compound  space group  system  method  remark  result
SiH3F adsorbed on Co/Si-terminated CoSi(100)  -  -  optB88-vdW//rev-vdW-DF2  the same calculation in rev-vdW-DF2 missed its lab check on binding energies; some starts fell apart, so it may be short-lived  free energy of adsorption with harmonic vibrational contributions at 200 °C and 10 Pa 0.06 eV; free energy of adsorption with harmonic vibrational contributions at 300 °C and 10 Pa 0.29 eV; free energy of adsorption with harmonic vibrational contributions at 400 °C and 10 Pa 0.52 eV
LaPdGa6  P4/mmm  r2SCAN structure  PBEsol  -  ballistic conductance per unit area across the (001) plane 0.302 ×10¹⁵ S/m²; ballistic conductance per unit area across the (100) plane 0.504 ×10¹⁵ S/m²; ballistic conductance per unit area across the (110) plane 0.488 ×10¹⁵ S/m²; ballistic conductance per unit area across the (101) plane 0.475 ×10¹⁵ S/m²; ballistic conductance per unit area across the (111) plane 0.472 ×10¹⁵ S/m²
S substituting for Sc at the Σ5 (210)[001] symmetric tilt grain boundary in L12 Al3Sc  -  one solute atom per 1.12 nm²  r2SCAN  not checked against measurements; a lower, rearranged form isn't counted  effect of solute on work of separation, per solute atom, Rice-Wang (positive = cohesion-enhancing, negative = embrittling), ground-state solute site on either fracture surface -1.34 eV; segregation-induced change in ideal work of fracture per unit area, solute at its most stable site on either fracture surface -0.19 J m⁻²; fracture-surface segregation energy, lowest over the sites of both surfaces, relative to substitutional solute in bulk Al3Sc (negative = attractive) -2.65 eV
N occupying the oxygen site in amorphous 1:1:4 In-Ga-Zn oxide  -  O site initially coordinated by four Zn (1.94, 1.99, 2.01, 2.02 Å), Fermi level at the CBM, chemical potentials from ½N2 and ½O2  HSE06  a learned potential made the glass; not checked against measurements, and a related check on crystals missed; a single hole may be bound too weakly; one site in one model; may include the glass's own relaxation  formation energy in charge state 0 4.53 eV
rutile SnO2  P42/mnm  N on O's site next to a vacancy of O, charge +2, spin 1/2, about C2v symmetry, nucleus: Sn with 4 O at 1.96 to 2.04 Å and 1 N at 2.07 Å, 2.07 Å from the atom with the most spin, mean of 2 alike  r2SCAN on HSE06 geometries  the isotropic part lacks core polarization  isotropic ¹¹⁹Sn hyperfine coupling constant A_iso 450 MHz; A_dip(¹¹⁹Sn) (A∥ = A_iso + 2A_dip) 11.2 MHz
amorphous SiO2 with 2.1 OSiMe3/nm² and 2.1 OH/nm²  -  band of the antisymmetric C-H stretch of CH3 bonded to Si (18 modes per cell), A_cell = 1.5 nm²  r2SCAN+rVV10  not checked against measurements; one small patch, and a learned potential made the glass  IR band intensity per simulation cell (electric field along the surface normal) 29 km/mol
interstitial O in amorphous InGaZnO4 (cooled at 3 K/ps)  -  at a site where it rests at charge 0 as a peroxide ion, with O bonded to In at 2.19 Å, In at 2.22 Å, Zn at 2.26 Å, and O bonded to Ga at 2.10 Å, Zn at 2.11 Å, Fermi level at the conduction band minimum, against ½O2  DD-PBE0  a learned potential made the glass; not checked against measurements, and a related check on crystals missed; one site in one model  formation energy in charge state 0 1.01 eV; formation energy in charge state -2 -1.98 eV
wurtzite ZnO  -  silver replacing zinc (Ag_Zn), charge 0, spin 1/2, about C3v symmetry, nucleus: Zn with 4 O at 1.95 to 1.98 Å, 3.23 Å from the atom with the most spin, mean of 3 alike  DD-PBE0 on HSE06 geometries  -  ⁶⁷Zn quadrupolar coupling constant C_Q 2.94 MHz; spin density integrated over the atom's Voronoi cell 0.003 electrons
cubic Al  Fm-3m  Ti-F pair (Ti on Al's site and F off-centre on a vacant Al site), supercell of 108 sites, pair distance 2.12 Å, ideal sites 2.82 Å apart, 2 shared host neighbours, F with 2 neighbouring Al  r2SCAN  -  shortest F-Al interatomic distance 1.91 angstrom; distance of the fluorine atom from its nominal lattice position 1.40 angstrom
AlN(10-10)-supported Cu_2 cluster (bare support)  -  most stable horizontal arrangement  r2SCAN+rVV10  the flat form isn't level  minimum intra-cluster Cu-Cu bond length 2.25 angstrom; nearest-neighbor distance to a surface N atom 1.90 angstrom; net Bader charge of the cluster -0.17 e; Hirshfeld-partitioned net spin moment on the supported cluster 0.0 μ_B; cluster–substrate binding energy excluding the relaxation of the detached cluster (positive = bound) 3.57 eV
amorphous HfO2 with 6.7 × 10¹⁴ F atoms/cm²  -  inhibitor layer of (dimethylamino)trimethylsilane (bound by SiMe3(NMe2) + F* → C2H6N* + SiC3H9F), slab cell with a surface area of 1.19 nm²  optB88-vdW//r2SCAN+rVV10  r2SCAN+rVV10 missed its lab check on layers' densities and losses; one patch of a glass that a learned potential made; the slab has a lower form; this layer may not form  reaction energy per molecule for raising the grafting density from 0 to 0.8 nm⁻² -0.39 eV; reaction energy per molecule for raising the grafting density from 0.8 to 1.7 nm⁻² -0.12 eV
GaAs  F-43m  Be on Ga's site at the As core of the 90° Shockley partial, Burgers vector 1/6⟨112⟩, line along ⟨110⟩, glide plane (111), core structure: glide set, with the double-period reconstruction, one defect per 16.0 Å of line  HSE06 on r2SCAN geometries  the same calculation in r2SCAN missed its lab check in Si; includes the potential of a charged line, which depends on the cell  defect–dislocation interaction energy, attraction counted as positive, Fermi energy 0.25 eV above the valence band edge 0.41 eV; defect–dislocation interaction energy, attraction counted as positive, Fermi energy 1.11 eV above the valence band edge 0.41 eV
gas-phase reaction HfCpCl3 + cyclo[NHSiH2NHSiH2] → Hf(cyclo[NSiH2NHSiH2])CpCl2 + HCl  -  second reactant: a molecular model of a silazane ring of two Si; surface modeled: silicon nitride  r2SCAN-D4//ωB97X-D3(BJ)  not checked against measurements; the saddle lies below the separated products; a structure keeps a stray imaginary mode; a lower saddle may exist  ΔH‡(298 K) relative to separated reactants on the singlet surface 42.5 kJ mol⁻¹
N + Os system (two neutral atoms in free space)  -  lowest electronic state found, relative to the separated-atom limit  scalar-relativistic r2SCAN  not checked against measurements  potential energy of interaction with the atoms 0.5 Å apart 794.7 eV; potential energy of interaction with the atoms 0.6 Å apart 435.9 eV; potential energy of interaction with the atoms 0.7 Å apart 240.9 eV
gas-phase ion-pair formation e⁻ + TiCl4(PMe3) → TiCl4⁻ + PMe3⁺ + e⁻  -  -  B2GP-PLYP-D3(BJ)//ωB97X-D3(BJ)  not checked against measurements  thermochemical reaction threshold ΔE(0 K) 6.00 eV
amorphous Si3N4 with 4.3 NH2 and 4.3 NH per nm²  -  reaction [C5H9O2]* + MoO2Cl2 → Cl* + [C5H9O2]MoO2Cl at a full inhibitor layer of pivalic acid (bound by tBuCOOH + NH2* → C5H9O2* + NH3; 3.4 per nm²), 1.16 nm² cell  HSE06-D3(BJ)//r2SCAN+rVV10  not checked against measurements; a higher saddle may lie on the way; an unconfirmed saddle; its edge-sharing tetrahedra may be unusually reactive; one patch of a glass that a learned potential made; the slab has a lower form  transition-state level, with the zero of energy at the separated reactants 1.89 eV; activation energy from the adsorbed state 2.29 eV
one Pd atom on a free-standing trigonal-prismatic (1H) MoS2 monolayer missing one S atom from its upper face  -  -  r2SCAN+rVV10  not checked against measurements  activation energy for passing through the sheet from above, starting from the landing site 6.06 eV; ΔE‡ for upward passage through the sheet, relative to the landing site on the lower face 4.13 eV
amorphous indium zinc oxide with an atomic In:Zn ratio of 5:1  -  O atom (bonded to 3 In and 1 Zn; 3.51 Å from the defect) at interstitial H (charge +1; as a hydroxyl; nearest metals Zn at 2.6 Å, In at 2.7 Å, Zn at 2.8 Å, In at 2.9 Å and In at 3.2 Å)  LAK on r2SCAN geometries  such values missed their lab check; a learned potential made the glass  C_Q(¹⁷O) -1.76 MHz
near-interface Si dangling bond (three Si–O back bonds) in polar-face 4H-SiC/SiO2 after H addition  -  4.6 Å from interface 1 on the amorphous SiO2 side, Si-face (0001) 4H-SiC/SiO2 interface  HSE06  one site in one model  net spin moment, q = 0 0.00 μ_B
gaseous BMe2F  -  name: fluorodimethylborane  ωB97M-V//ωB97X-D3(BJ)  -  energy of the relaxed cation relative to the cation at the neutral geometry -0.73 eV
aqueous complexation reaction [Fe(C3H4N2)(H2O)5]3+ + C3H4N2 = [Fe(C3H4N2)2(H2O)4]3+ + H2O  -  ligand, in any protonation state: pyrazole  ωB97M-V/C-PCM//B3LYP-D4 with no outer waters  the same calculation in ωB97M-V/SMD missed its lab check  log₁₀ K_bind (25 °C) 5.0
HCl* on Si-terminated CoSi2(111) precovered by SiCl* at 5.4 nm⁻²  -  lateral cell area: 1.12 nm²  optB88-vdW//rev-vdW-DF2  the same calculation in rev-vdW-DF2 missed its lab check on clean surfaces  chemisorption or physisorption energy (negative if bound) -0.36 eV; E_ads − E_ads(clean surface), positive if weaker -0.11 eV
monoclinic As2Se3  C2/m  zirconium replacing arsenic (Zr_As), at the 4i position with 6 Se nearest neighbours at 2.68 Å on average  r2SCAN+rVV10 with HSE06 band edges  this method missed its lab check  maximum stable charge state, q_max 1 e; lower limit of the stable charge states -1 e
interstitial H near the interface of amorphous Al2O3 on amorphous SiO2  -  4.9 Å into the amorphous Al2O3 from interface 2, bonded to 1 O at charge +1, bonded to 2 Al at charge -1, Fermi level at the VBM of amorphous Al2O3, against H2 molecules  r2SCAN  one site in one model; includes a wider rearrangement of the stack; not converged with the cell's size; not checked against measurements  defect formation energy in charge state -1 3.34 eV
oxygen vacancy in 1:2:1 amorphous In-Ga-Zn oxide (In:Ga:Zn cation ratio)  -  S8 (171-atom structural model)  DD-PBE0 + transition-state theory with r2SCAN prefactors  a learned potential made the glass; not checked against measurements; corrected for the glass's own relaxation  log10 of the defect diffusion coefficient in cm²/s at 100 °C, with the Fermi level at the CBM and trapping at charge 0 -32.4; log10 of the defect diffusion coefficient in cm²/s at 200 °C, with the Fermi level at the CBM and trapping at charge 0 -25.5; log10 of the defect diffusion coefficient in cm²/s at 300 °C, with the Fermi level at the CBM and trapping at charge 0 -21.0; log10 of the defect diffusion coefficient in cm²/s at 400 °C, with the Fermi level at the CBM and trapping at charge 0 -17.9
ionizing collision of an electron with a free CF2ClBr molecule producing CF2Cl + Br⁺ + 2e  -  -  ωB97M-V//ωB97X-D3(BJ)  -  thermochemical reaction threshold ΔE(0 K) 14.45 eV
bare Cu(111)  -  reaction [C5H9O2]* + HfCl4 → Cl* + [C5H9O2]HfCl3* at a full inhibitor layer of pivalic acid (bound by tBuCOOH → C5H9O2* + ½ H2; 3.4 per nm²), 1.48 nm² cell  r2SCAN+rVV10  not checked against measurements; the top may be a constrained point on the way into the layer  transition-state level, with the zero of energy at the separated reactants 0.15 eV
clean W(110) surface  -  bis(cyclopentadienyl)dihydridomolybdenum adsorbed, slab cell with a surface area of 1.13 nm²  transition-state theory on r2SCAN+rVV10  the adsorbed molecule has a nearly broken bond  Arrhenius activation energy of molecular desorption at 250 °C 5.53 eV; lg(A/s⁻¹) for desorption of the undissociated molecule, T = 250 °C 18.5; base-10 logarithm of the rate constant for desorption of the intact molecule in s⁻¹ at 150 °C -47.4; base-10 logarithm of the rate constant for desorption of the intact molecule in s⁻¹ at 250 °C -34.8; base-10 logarithm of the rate constant for desorption of the intact molecule in s⁻¹ at 350 °C -26.3; base-10 logarithm of the rate constant for desorption of the intact molecule in s⁻¹ at 450 °C -20.1
amorphous multicomponent oxide with In, Ga and Zn cations in a mole ratio of 2:1:1  -  O atom (bonded to 3 In at 2.03 to 2.16 Å), pristine, quenched model 4  LAK on r2SCAN geometries  such values missed their lab check; a learned potential made the glass  C_Q(¹⁷O) 4.98 MHz
β-Ga2O3  C2/m  Sb on Ga's site, charge +2, on the Ga site with 6 O at 1.94 to 2.07 Å, atom: Ga with 6 O at 1.90 to 2.18 Å, 3.1 Å from the defect  r2SCAN  -  ground-state partial charge on gallium from Bader analysis 2.00 e; defect-induced change in the Bader charge on gallium 0.00 e
a regular Al-O bond near the interface of Al2O3 on As-terminated In0.5Ga0.5As(001)  -  1.0 Å into the amorphous Al2O3 from interface 1, the upper As-terminated (001) face of In0.5Ga0.5As against Al2O3, total charge 0, reaction: Al-O + H2O → Al-OH + H-O  HSE06  one path at one site in one model; the bonds that change differ from those named; the reactants have a lower arrangement; not checked against measurements  energy of the initial state with respect to the neutral site plus free H2O 0.53 eV
Σ13 (510)[001] symmetric tilt grain boundary in diamond-cubic Ge  -  -  r2SCAN  may depend on the cell's size  largest interstitial site radius, taken to the nearest atomic centre rather than the atom's surface 2.89 angstrom